Relaxed structures from a DFT study of Ca on Ga's site at the threading screw (c-type) dislocation in GaN (P63mc)

They can include metastable forms and reference structures, such as a clean host or a free molecule. Learned potentials proposed many of the starting structures, and made any amorphous part.

The defect in the dipole's cell (CaGa335N336, net moment 1 μB), relaxed in r2SCAN:
672
Lattice="17.5781 -19.2567 2.5678 20.6375 19.2567 -2.5087 0 0 10.3674" pbc="T T T"
N 15.396 13.262 -1.378
N 16.975 10.52 -1.336
N 23.313 10.566 -1.302
N 24.896 13.33 -1.289
N 20.14 10.552 -1.24
N 18.549 13.312 -1.179
N 21.722 13.325 -1.155
N 23.294 16.093 -0.985
Ga 13.749 8.691 -0.921
Ga 26.52 8.733 -0.888
N 20.123 16.085 -0.935
Ga 15.351 11.432 -0.795
Ga 15.343 5.945 -0.661
Ga 24.914 5.997 -0.682
Ga 16.943 8.694 -0.683
Ga 23.326 8.733 -0.668
Ga 24.924 11.478 -0.73
Ga 20.133 8.718 -0.597
Ga 18.534 11.458 -0.614
Ga 21.729 11.472 -0.594
Ga 16.93 14.207 -0.565
Ga 18.54 5.96 -0.511
Ga 21.728 5.981 -0.515
Ga 20.126 14.213 -0.451
Ga 23.321 14.222 -0.505
Ga 23.316 3.248 -0.351
Ga 16.95 3.211 -0.331
Ga 20.138 3.225 -0.282
N 4.247 3.238 -0.249
Ga 18.523 16.954 -0.223
Ga 21.707 16.964 -0.215
Ga 12.195 0.46 0.017
Ga 15.382 0.466 -0.012
Ga 18.563 0.47 -0.001
Ga 21.731 0.485 0.005
Ga 24.869 0.518 -0.018
N 32.804 3.212 0.023
N 7.494 3.226 0.057
N 9.261 0.386 0.233
Ga 2.632 2.286 0.237
Ga 23.343 -2.265 0.374
Ga 5.827 2.284 0.354
Ga 34.458 2.26 0.406
Ga 13.822 -2.283 0.479
N 9.052 5.943 0.497
N 31.23 5.967 0.483
Ga 26.495 -2.284 0.576
Ga 31.25 2.268 0.7
N 29.572 3.216 0.663
N 10.621 8.696 0.687
N 29.657 8.733 0.738
Ga 24.973 -5.033 0.755
N 8.947 -3.146 0.776
N 10.738 3.208 0.805
N 7.43 -5.924 0.92
Ga 12.243 -5.022 0.907
Ga 10.632 -2.243 0.936
Ga 9.049 2.382 0.871
Ga 7.394 5.028 0.87
Ga 32.875 5.026 0.865
N 28.062 5.972 0.929
N 12.222 5.938 0.967
N 13.794 8.69 1.035
Ga 10.651 -7.768 1.142
Ga 28.118 -5.021 1.143
Ga 8.987 7.774 1.143
N 26.484 8.736 1.067
N 31.488 -3.247 1.167
N 15.394 11.434 1.159
N 24.899 11.498 1.225
N 5.814 -3.164 1.317
N 26.453 3.212 1.321
Ga 29.711 5.039 1.325
N 15.371 5.915 1.295
N 24.891 5.971 1.273
N 16.965 8.683 1.271
N 23.309 8.728 1.286
N 18.553 11.464 1.34
Ga 29.738 -7.796 1.432
Ga 9.062 -4.983 1.363
Ca 29.626 -1.961 1.365
N 13.799 3.133 1.434
Ga 10.583 5.019 1.387
N 18.55 5.931 1.444
N 21.725 5.951 1.44
N 20.136 8.708 1.356
N 21.724 11.482 1.36
N 16.98 14.226 1.392
Ga 7.477 -7.768 1.499
N 34.541 -3.164 1.544
Ga 12.164 7.781 1.531
Ga 28.114 7.812 1.546
N 20.138 14.237 1.503
N 23.309 14.253 1.45
N 16.969 3.163 1.626
N 23.321 3.189 1.607
Ga 13.758 10.53 1.643
Ga 31.345 -5.047 1.69
N 7.161 -0.372 1.664
N 20.148 3.18 1.674
Ga 26.522 10.571 1.717
N 18.558 16.997 1.731
N 21.717 17.002 1.739
Ga 5.876 -5.03 1.786
N 4.163 -0.391 1.81
N 28.284 0.383 1.786
Ga 28.084 2.367 1.809
Ga 26.515 5.085 1.813
Ga 15.346 7.778 1.837
Ga 24.924 7.823 1.847
Ga 15.372 13.253 1.847
Ga 7.396 -2.253 1.889
N 1.022 -0.409 1.863
N 32.856 -0.362 1.909
N 36.066 -0.408 1.94
N 15.412 0.392 1.944
N 24.966 0.425 1.947
Ga 13.75 5.023 1.864
Ga 16.951 10.523 1.895
Ga 23.331 10.565 1.928
Ga 24.928 13.32 1.939
N 12.249 0.287 1.972
N 18.585 0.417 1.955
N 21.769 0.427 1.963
Ga 18.543 7.789 1.996
Ga 21.734 7.808 2
Ga 20.138 10.548 1.99
Ga 18.541 13.286 2.048
Ga 12.228 2.216 2.05
Ga 16.947 5.039 2.094
Ga 23.33 5.066 2.079
Ga 21.732 13.303 2.074
Ga 4.25 -2.28 2.192
Ga 32.886 -2.321 2.171
N 2.62 2.35 2.193
Ga 20.141 5.051 2.159
Ga 23.324 16.057 2.243
N 15.394 -16.03 2.321
N 18.609 -16.024 2.258
N 17.014 -2.338 2.273
N 20.206 -2.326 2.254
N 23.413 -2.32 2.335
N 29.516 0.12 2.343
Ga 8.804 0.342 2.308
Ga 15.378 2.285 2.313
Ga 24.922 2.323 2.277
N 5.805 2.378 2.303
Ga 20.133 16.04 2.293
N 13.835 -2.363 2.43
Ga 18.559 2.299 2.392
Ga 21.743 2.31 2.389
N 34.453 2.349 2.366
N 17.002 -13.29 2.508
N 20.212 -13.286 2.511
N 18.614 -5.072 2.478
N 21.813 -5.065 2.521
N 18.609 -10.549 2.605
N 17.012 -7.813 2.628
N 20.214 -7.808 2.61
N 15.418 -5.081 2.581
N 26.67 -2.337 2.567
Ga 2.601 0.461 2.595
Ga 5.716 0.472 2.586
N 13.792 -13.29 2.663
N 23.425 -13.294 2.689
N 15.405 -10.551 2.687
N 21.816 -10.549 2.679
N 23.416 -7.804 2.743
N 25.016 -5.053 2.714
Ga 13.844 -0.461 2.749
Ga 17.003 -0.455 2.695
Ga 20.178 -0.447 2.695
Ga 23.359 -0.433 2.722
Ga 34.487 0.441 2.711
Ga 37.657 0.453 2.68
N 31.277 2.522 2.679
Ga 17.015 -16.976 2.813
N 13.813 -7.816 2.795
Ga 26.528 -0.452 2.751
Ga 31.435 0.653 2.775
N 8.964 2.267 2.827
N 7.422 5.056 2.823
N 32.867 5.117 2.819
N 25.017 -10.557 2.909
N 12.201 -10.537 2.914
N 12.232 -5.091 2.859
N 10.678 -2.423 2.896
N 26.607 -7.804 3.021
Ga 18.614 -3.203 2.972
Ga 21.803 -3.193 3.004
Ga 4.203 3.21 2.978
Ga 15.42 -14.227 3.136
Ga 18.609 -14.222 3.064
Ga 21.793 -14.223 3.147
N 10.61 -7.77 3.099
N 28.22 -5.049 3.122
Ga 15.442 -3.211 3.063
Ga 10.716 -0.536 3.104
N 9.033 7.76 3.1
Ga 17.018 -11.471 3.24
Ga 20.203 -11.467 3.238
Ga 17.028 -5.961 3.2
Ga 20.21 -5.953 3.173
Ga 25.019 -3.176 3.166
Ga 15.432 -8.718 3.342
Ga 18.616 -8.713 3.253
Ga 21.8 -8.709 3.314
Ga 23.397 -5.944 3.294
N 9.01 -4.991 3.324
Ga 7.377 3.176 3.27
Ga 32.923 3.252 3.261
N 10.628 4.966 3.348
N 29.636 5.052 3.282
Ga 13.831 -11.466 3.393
Ga 23.385 -11.471 3.397
N 29.791 -7.807 3.391
Ga 13.853 -5.973 3.382
Ga 12.301 -3.241 3.362
Ga 24.979 -8.715 3.526
N 7.434 -7.753 3.456
N 12.207 7.745 3.489
N 28.068 7.804 3.502
Ga 12.24 -8.702 3.572
Ga 26.572 -5.95 3.577
N 31.427 -5.08 3.649
N 29.986 -2.391 3.595
N 13.797 10.518 3.599
Ga 10.652 -11.462 3.687
Ga 10.655 -5.932 3.726
N 5.844 -4.98 3.744
Ga 28.282 -3.232 3.719
Ga 8.98 5.92 3.722
Ga 31.297 5.959 3.71
N 26.487 10.569 3.672
N 7.428 -2.172 3.848
N 27.961 2.287 3.76
N 13.797 4.981 3.822
N 26.46 5.058 3.767
N 15.38 7.757 3.792
N 24.894 7.81 3.801
N 16.97 10.529 3.848
N 15.389 13.292 3.8
Ga 9.064 -8.691 3.903
Ga 28.155 -8.719 3.857
Ga 29.654 3.222 3.873
N 18.555 7.776 3.949
Ga 10.575 8.692 3.915
N 20.139 10.552 3.944
N 23.312 10.566 3.882
N 24.895 13.33 3.895
Ga 29.766 -5.976 4.014
Ga 9.079 -3.165 3.98
N 12.242 2.173 3.995
Ga 10.565 3.134 3.998
N 16.968 5.008 4.048
N 23.305 5.042 4.032
N 21.725 7.796 3.953
Ga 29.703 8.727 3.965
N 18.547 13.312 4.004
N 21.721 13.325 4.029
Ga 7.478 -5.928 4.147
N 33.008 -2.256 4.13
N 4.255 -2.233 4.147
N 20.14 5.026 4.112
N 24.875 2.288 4.228
Ga 12.155 5.926 4.194
Ga 28.108 5.983 4.159
N 20.117 16.084 4.249
N 23.292 16.093 4.199
Ga 29.791 -0.662 4.273
N 15.383 2.244 4.267
N 18.558 2.263 4.346
N 21.727 2.276 4.343
Ga 13.751 8.692 4.264
Ga 26.52 8.734 4.296
Ga 31.409 -3.296 4.428
Ga 15.348 11.445 4.387
Ga 5.896 -3.176 4.542
N 2.645 0.501 4.548
N 5.848 0.533 4.518
Ga 15.344 5.945 4.523
Ga 24.916 5.996 4.504
Ga 16.941 8.699 4.501
Ga 23.325 8.732 4.517
Ga 24.924 11.479 4.454
N 16.977 -0.492 4.649
N 20.158 -0.483 4.649
N 37.677 0.493 4.634
Ga 26.501 3.27 4.554
Ga 20.133 8.718 4.587
Ga 18.535 11.458 4.571
Ga 21.729 11.472 4.59
Ga 16.934 14.205 4.627
N 13.776 -0.51 4.705
N 23.317 -0.476 4.674
N 26.413 -0.474 4.7
N 31.354 0.458 4.698
N 34.508 0.49 4.665
Ga 13.742 3.196 4.657
Ga 18.539 5.962 4.673
Ga 21.729 5.98 4.669
Ga 20.125 14.212 4.734
Ga 23.32 14.222 4.68
N 17.01 -16.916 4.77
Ga 34.534 -3.232 4.761
Ga 23.32 3.247 4.834
N 18.598 -3.227 4.926
Ga 7.505 -0.405 4.902
Ga 27.995 0.55 4.913
N 4.248 3.237 4.935
Ga 16.951 3.211 4.853
Ga 20.14 3.225 4.902
N 18.607 -14.175 5.018
N 15.392 -3.232 5.019
N 21.802 -3.224 4.959
Ga 4.258 -0.451 5.043
Ga 18.517 16.952 4.962
Ga 21.704 16.963 4.969
N 15.41 -14.177 5.091
N 21.801 -14.17 5.1
N 20.213 -5.965 5.128
N 25.016 -3.221 5.126
Ga 1.06 -0.463 5.092
Ga 32.923 -0.511 5.112
N 10.463 -0.408 5.085
N 17.009 -11.44 5.193
N 20.21 -11.44 5.191
N 18.611 -8.703 5.206
N 17.006 -5.966 5.154
Ga 36.096 -0.477 5.165
Ga 12.196 0.46 5.201
Ga 15.383 0.466 5.172
Ga 18.566 0.469 5.183
Ga 21.736 0.483 5.191
Ga 24.879 0.516 5.169
N 7.494 3.225 5.241
N 32.832 3.229 5.219
N 13.812 -11.427 5.347
N 15.408 -8.699 5.295
N 21.815 -8.707 5.268
N 13.796 -5.961 5.338
N 23.42 -5.967 5.251
N 12.166 -3.206 5.326
N 23.41 -11.455 5.351
N 9.262 0.385 5.417
Ga 2.634 2.286 5.421
Ga 15.429 -16.056 5.546
Ga 18.606 -16.05 5.486
N 12.2 -8.697 5.528
N 25.014 -8.728 5.481
N 26.616 -5.977 5.533
Ga 17.006 -2.285 5.502
Ga 20.193 -2.28 5.48
Ga 23.381 -2.27 5.549
Ga 5.828 2.283 5.538
N 10.61 -11.453 5.643
Ga 34.473 2.262 5.592
Ga 17.019 -13.299 5.737
Ga 20.197 -13.296 5.74
N 10.591 -5.933 5.686
Ga 18.612 -5.035 5.708
N 28.24 -3.201 5.681
Ga 13.824 -2.283 5.662
N 9.052 5.941 5.681
N 31.235 5.967 5.668
Ga 18.611 -10.543 5.835
N 28.203 -8.737 5.814
Ga 20.207 -7.788 5.84
Ga 15.427 -5.037 5.811
Ga 21.8 -5.032 5.75
Ga 26.56 -2.258 5.786
N 29.593 3.201 5.828
Ga 13.85 -13.279 5.893
Ga 23.378 -13.306 5.915
Ga 15.432 -10.538 5.917
Ga 21.795 -10.545 5.908
N 9.02 -8.694 5.859
Ga 17.022 -7.788 5.858
Ga 24.984 -5.028 5.946
Ga 31.276 2.249 5.851
N 10.62 8.691 5.87
N 29.658 8.732 5.922
Ga 13.835 -7.787 6.025
Ga 23.392 -7.791 5.971
N 29.81 -5.972 5.97
N 8.947 -3.145 5.959
N 10.739 3.207 5.988
Ga 24.979 -10.562 6.135
Ga 12.242 -10.537 6.141
N 7.43 -5.923 6.104
Ga 12.243 -5.021 6.091
Ga 10.633 -2.243 6.12
Ga 9.05 2.381 6.054
Ga 7.393 5.026 6.053
Ga 32.882 5.03 6.05
N 28.069 5.965 6.114
Ga 26.567 -7.799 6.246
N 12.222 5.936 6.151
N 13.794 8.687 6.219
Ga 10.651 -7.766 6.326
Ga 28.152 -5.05 6.337
Ga 8.985 7.771 6.326
N 26.487 8.733 6.252
N 15.393 11.433 6.339
N 31.395 -3.177 6.372
N 24.899 11.497 6.409
Ga 9.063 -4.982 6.547
N 5.813 -3.164 6.501
N 26.5 3.177 6.514
Ga 29.716 5.021 6.496
N 15.372 5.915 6.479
N 24.901 5.959 6.458
N 16.965 8.682 6.454
N 20.137 8.707 6.54
N 23.312 8.724 6.47
N 18.552 11.465 6.524
N 21.724 11.482 6.544
Ga 29.744 -7.8 6.622
N 13.799 3.132 6.618
Ga 10.582 5.018 6.57
N 18.551 5.931 6.627
N 21.728 5.949 6.624
N 16.972 14.227 6.581
N 23.307 14.253 6.634
Ga 7.477 -7.767 6.683
N 34.524 -3.172 6.72
Ga 29.727 -2.266 6.731
Ga 12.164 7.779 6.715
Ga 28.116 7.806 6.729
N 20.136 14.237 6.687
N 7.161 -0.372 6.848
N 16.971 3.163 6.81
N 23.33 3.187 6.79
Ga 13.758 10.527 6.828
Ga 31.334 -5.054 6.876
N 28.226 0.362 6.905
N 20.151 3.179 6.857
Ga 26.522 10.568 6.9
N 18.544 16.994 6.914
N 21.712 17.002 6.923
Ga 5.875 -5.03 6.97
N 1.023 -0.41 7.047
N 4.163 -0.392 6.994
Ga 28.134 2.304 7.021
Ga 13.751 5.023 7.048
Ga 26.528 5.062 6.991
Ga 15.347 7.777 7.021
Ga 24.929 7.815 7.029
Ga 15.366 13.247 7.04
Ga 7.396 -2.253 7.074
N 32.889 -0.378 7.081
N 36.07 -0.413 7.124
N 15.412 0.392 7.127
N 18.586 0.418 7.139
N 21.77 0.427 7.147
N 24.972 0.416 7.132
Ga 16.95 10.522 7.079
Ga 23.332 10.563 7.112
Ga 24.927 13.32 7.123
N 29.525 -0.296 7.198
N 12.249 0.287 7.156
Ga 12.228 2.216 7.234
Ga 18.544 7.788 7.18
Ga 21.736 7.807 7.184
Ga 20.137 10.548 7.175
Ga 18.538 13.288 7.234
Ga 16.948 5.039 7.278
Ga 20.143 5.051 7.343
Ga 23.334 5.063 7.263
Ga 21.731 13.303 7.258
N 18.613 -16.023 7.441
Ga 4.248 -2.28 7.376
N 20.201 -2.326 7.435
Ga 32.907 -2.306 7.365
N 2.619 2.349 7.377
Ga 23.321 16.057 7.426
N 15.404 -16.025 7.504
N 17.013 -2.337 7.456
N 23.397 -2.323 7.507
Ga 8.804 0.342 7.492
Ga 15.379 2.285 7.497
Ga 24.934 2.316 7.454
N 5.804 2.377 7.487
Ga 20.125 16.042 7.477
N 13.835 -2.363 7.614
Ga 18.561 2.299 7.575
Ga 21.747 2.31 7.573
N 34.449 2.338 7.552
N 17.005 -13.288 7.692
N 20.213 -13.286 7.695
N 18.612 -5.072 7.662
N 21.81 -5.067 7.705
N 13.799 -13.283 7.85
N 18.609 -10.549 7.789
N 17.012 -7.812 7.811
N 20.212 -7.809 7.793
N 15.418 -5.081 7.765
N 26.61 -2.331 7.754
Ga 2.601 0.46 7.779
Ga 5.716 0.472 7.77
N 31.24 2.41 7.849
N 23.424 -13.297 7.872
N 21.815 -10.551 7.862
N 15.407 -10.549 7.871
N 23.412 -7.809 7.926
N 25.009 -5.062 7.901
Ga 13.844 -0.461 7.933
Ga 17.003 -0.454 7.878
Ga 20.178 -0.446 7.878
Ga 23.362 -0.436 7.901
Ga 26.563 -0.429 7.936
Ga 34.493 0.436 7.9
Ga 31.41 0.541 7.917
Ga 37.658 0.45 7.865
Ga 17.021 -16.975 7.998
N 13.813 -7.815 7.979
N 12.232 -5.091 8.043
N 8.964 2.267 8.01
N 7.421 5.054 8.007
N 32.851 5.08 8.006
N 25.013 -10.565 8.09
N 12.202 -10.536 8.098
N 10.678 -2.423 8.08
Ga 18.61 -14.222 8.248
N 26.596 -7.825 8.2
Ga 15.441 -3.211 8.246
Ga 18.611 -3.203 8.155
Ga 21.791 -3.194 8.186
Ga 4.202 3.209 8.162
Ga 15.423 -14.225 8.32
Ga 21.793 -14.224 8.331
N 10.61 -7.77 8.283
N 28.201 -5.127 8.27
Ga 10.716 -0.536 8.288
N 9.031 7.756 8.284
Ga 17.019 -11.47 8.424
Ga 20.203 -11.468 8.422
Ga 18.615 -8.713 8.437
Ga 17.027 -5.961 8.384
Ga 20.208 -5.954 8.357
Ga 24.972 -3.179 8.352
Ga 32.884 3.203 8.428
Ga 15.432 -8.717 8.526
Ga 21.797 -8.711 8.498
Ga 23.39 -5.951 8.479
N 9.009 -4.991 8.508
Ga 12.301 -3.24 8.546
Ga 7.377 3.175 8.454
N 10.627 4.964 8.532
N 29.638 5.035 8.461
Ga 13.832 -11.463 8.578
Ga 23.383 -11.476 8.581
N 7.433 -7.753 8.64
N 29.789 -7.816 8.578
Ga 13.853 -5.973 8.566
Ga 24.971 -8.726 8.71
N 29.896 -2.504 8.706
N 12.206 7.742 8.673
N 28.07 7.799 8.686
Ga 12.24 -8.702 8.756
Ga 26.556 -5.98 8.772
N 31.416 -5.098 8.82
Ga 28.122 -3.301 8.827
N 13.792 10.516 8.783
Ga 10.652 -11.463 8.87
Ga 10.655 -5.932 8.91
N 5.844 -4.98 8.928
N 26.459 5.055 8.945
Ga 8.979 5.918 8.905
Ga 31.293 5.951 8.892
N 26.488 10.567 8.855
Ga 28.151 -8.725 9.041
N 7.428 -2.172 9.032
N 27.96 2.279 8.98
N 13.797 4.98 9.005
N 15.379 7.756 8.976
N 24.895 7.81 8.983
Ga 9.064 -8.692 9.086
Ga 29.641 3.22 9.075
N 18.557 7.773 9.133
N 21.725 7.796 9.136
Ga 10.573 8.689 9.098
Ga 29.703 8.724 9.148
Ga 29.747 -5.983 9.21
Ga 9.079 -3.165 9.164
Ga 29.665 -0.687 9.167
N 12.241 2.172 9.179
Ga 10.564 3.133 9.181
N 16.967 5.008 9.232
N 23.304 5.043 9.216
Ga 7.477 -5.928 9.331
N 32.987 -2.259 9.301
N 4.253 -2.233 9.331
N 20.14 5.026 9.295
Ga 28.106 5.978 9.341
N 24.866 2.286 9.404
Ga 12.154 5.925 9.378
N 15.382 2.244 9.45
N 18.556 2.264 9.529
N 21.723 2.277 9.526
Ga 31.402 -3.328 9.625
Ga 5.895 -3.176 9.726
N 2.641 0.5 9.732
N 5.846 0.533 9.703
Ga 26.484 3.274 9.734
N 16.974 -0.492 9.833
N 20.153 -0.482 9.832
N 37.666 0.491 9.819
Ga 13.742 3.196 9.84
N 13.774 -0.51 9.889
N 23.308 -0.476 9.855
N 26.421 -0.451 9.917
N 31.253 0.364 9.881
N 34.478 0.48 9.855
N 17.007 -16.919 9.954
Ga 34.516 -3.229 9.956
N 18.589 -3.229 10.109
N 21.777 -3.226 10.142
Ga 7.504 -0.404 10.086
Ga 28.015 0.563 10.09
N 18.604 -14.177 10.202
N 15.388 -3.233 10.203
Ga 4.255 -0.45 10.227
N 15.406 -14.182 10.275
N 21.799 -14.172 10.284
N 17.003 -5.968 10.338
N 20.206 -5.968 10.312
N 24.938 -3.226 10.305
Ga 1.053 -0.463 10.276
Ga 32.879 -0.515 10.3
Ga 36.08 -0.479 10.35
N 10.463 -0.408 10.269
N 17.006 -11.443 10.377
N 20.207 -11.442 10.375
N 18.608 -8.706 10.39
N 23.406 -5.974 10.434
N 23.406 -11.46 10.534
N 13.805 -11.441 10.533
N 15.404 -8.705 10.48
N 21.811 -8.711 10.452
N 13.795 -5.963 10.522
N 12.165 -3.207 10.51
Ga 15.422 -16.06 10.731
Ga 18.604 -16.051 10.67
N 12.199 -8.701 10.712
N 25.004 -8.741 10.665
N 26.588 -6.012 10.726
N 28.023 -3.311 10.69
Ga 17.001 -2.285 10.686
Ga 20.179 -2.279 10.665
N 10.609 -11.461 10.827
Ga 17.015 -13.302 10.921
Ga 20.195 -13.298 10.924
N 10.59 -5.934 10.87
Ga 18.608 -5.036 10.892
Ga 21.792 -5.034 10.933
Ga 18.609 -10.545 11.019
N 9.02 -8.697 11.043
N 28.197 -8.744 10.998
Ga 17.019 -7.791 11.042
Ga 20.204 -7.79 11.023
Ga 15.425 -5.038 10.995
Ga 13.838 -13.298 11.074
Ga 23.376 -13.309 11.099
Ga 15.427 -10.545 11.1
Ga 21.793 -10.547 11.091
Ga 13.833 -7.79 11.209
Ga 23.388 -7.795 11.155
N 29.785 -5.966 11.166
Ga 24.975 -10.568 11.32
Ga 12.24 -10.542 11.325
Ga 26.558 -7.813 11.432
